Simulation summary

r²SCAN on HSE06 geometries run on monoclinic hafnium(IV) oxide, aluminum–copper defect pair (Al_Hf–Cu_i), charge +1, spin 1/2, about C1 symmetry, nucleus: O with 1 Cu at 1.90 Å, 1 Al at 2.13 Å and 2 Hf at 2.18 to 2.25 Å, 1.9 Å from the atom with the most spin finished: ¹⁷O quadrupole coupling constant = -3.39 MHz, ∫(ρ↑ − ρ↓) dV over the atom's Voronoi cell = 0.114 electrons
r²SCAN on HSE06 geometries run on m-zirconium(IV) oxide, fluorine–silicon defect pair (FO–SiZr), charge 0, spin 1/2, on the O site with 4 Zr at a mean 2.21 Å, about C1 symmetry, nucleus: O with 1 Si at 1.67 Å and 2 Zr at 2.13 to 2.20 Å, 1.67 Å from the atom with the most spin (remark: this charge is never the stable one) finished: ¹⁷O quadrupole coupling constant = -2.72 MHz, ∫(ρ↑ − ρ↓) dV over the atom's Voronoi cell = 0.059 electrons
r²SCAN on HSE06 geometries run on alpha-aluminum(III) oxide, calcium–chlorine defect pair (CaAl–ClO), charge +2, spin 1, about C1 symmetry, nucleus: O with 3 Al at 1.85 to 1.93 Å, 1 Ca at 2.09 Å and 1 O at 2.11 Å, 2.11 Å from the atom with the most spin finished: ¹⁷O quadrupole coupling constant = -4.91 MHz, ∫(ρ↑ − ρ↓) dV over the atom's Voronoi cell = 0.350 electrons
r²SCAN on HSE06 geometries run on α-quartz silicon(IV) oxide, arsenic–gallium defect pair (AsSi–GaSi), charge -1, spin 1/2, about C1 symmetry, nucleus: O with 1 As at 1.69 Å and 1 Ga at 1.82 Å, 1.69 Å from the atom with the most spin (remark: this charge is never the stable one) finished: ¹⁷O quadrupole coupling constant = -8.20 MHz, ∫(ρ↑ − ρ↓) dV over the atom's Voronoi cell = 0.032 electrons
r²SCAN on HSE06 geometries run on ordered Hf0.5Zr0.5O2 [Pc, no. 7], tungsten–hydrogen defect pair (W_Hf–H_i), polar orthorhombic phase, Hf and Zr in alternate (001) planes, charge 0, spin 1/2, about C1 symmetry, nucleus: O with 1 W at 2.05 Å, 1 H at 2.06 Å, 1 Hf at 2.09 Å and 1 Zr at 2.21 Å, 2.05 Å from the atom with the most spin finished: ¹⁷O quadrupole coupling constant = -3.17 MHz, ∫(ρ↑ − ρ↓) dV over the atom's Voronoi cell = 0.046 electrons